1. InAl7P2As6 (space group R3m), neutral aluminum vacancy (V_Al) (site 7 of 7), 48 atoms per supercell, pure elements as reference: mBEEF (remark: doubtful: it includes the strain energy of another functional's geometry) E_form 4.96 eV